Calculated properties

| crystal | symmetry | system | expt. | functional | remark | result |
|---|---|---|---|---|---|---|
| Sc2Ge2Te5 | P-3m1, no. 164 | -1.2% [11-20] uniaxial strain | - | rev-vdW-DF2 | - | average transverse strain 0.276 % |
| NbVGa6 | C2/m | - | - | PET-MAD-S 1.6 (machine-learned potential) | - | bulk modulus K 116 GPa |
| Al4Se3S | P3m1, no. 156 | - | - | PBE+D3(BJ) | doubtful | c 16.12 Å |
| TiPt2S2Se4 | - | two-dimensional crystal | - | PBE | doubtful | electron affinity χ 4.90 eV |
| TiTaC2 | Pmmn, no. 59 | +2.4% [100] uniaxial strain | - | r2SCAN | - | lattice constant a 3.187 Å; b-axis length 4.391 Å; c 6.175 Å; density ρ 9.716 g/cm3; mean nearest-neighbour distance 2.196 Å; shortest Ta–neighbor distance in the first coordination shell 2.196 Å |
| Mg2SiGeO6 | R3, no. 146 | - | - | LAK | - | directionally averaged hole effective mass (harmonic mean) 2.250 m0 |
| Ta3VO10 | Pm, no. 6 | at p = 15 GPa | - | GLLB-SC | - | directionally averaged hole effective mass (harmonic mean) 2.651 m0 |
| Pb8C7Ge | P3m1, no. 156 | at p = 2 GPa | - | rev-vdW-DF2 | - | calculated band gap 0.00 eV |
| Nb2Se3S | - | sheet | - | GFN1-xTB (tight binding) | - | density of electronic states g(E) within roughly 0.2 eV on either side of the Fermi level 1.369 states/eV per atom; in-plane ⟨Y2D⟩ 26.50 N/m |
| In3AsSb2 | I-4m2, no. 119 | +2.25% (001) biaxial strain | - | PET-MAD-S 1.6 (machine-learned potential) | - | wavenumber of the lowest-lying optical phonon at the Brillouin zone centre (negative if imaginary) 43.52 cm-1 |
| Rh2O3 | R-3c | -1.5% biaxial strain in the (10-10) plane | - | MACE-MPA-0+D3(BJ) (machine-learned potential) | - | V/N 10.6 Å³/atom |
| Ta2WTiO8 | Pm | - | - | TPSS | - | density of electronic states g(E) within roughly 0.4 eV on either side of the Fermi level 0.472 states/eV per atom |
| hexagonal GeO2 | - | - | band gap 6.6 eV (hexagonal, quartz type) | LDA+U | - | calculated band gap 3.13 eV |
| SnSi4C5 | P3m1 | -1.2% biaxial strain in the (0001) plane | - | GFN1-xTB (tight binding) | - | V/N 11.4 Å³/atom |
| HInO2 | Pmn21 | - | - | PBEsol | - | static k value 13.0 |
| Y3Pd4 | R-3, no. 148 | at p = 1 GPa | - | LDA | - | density of electronic states g(E) within roughly 0.4 eV on either side of the Fermi level 0.495 states/eV per atom |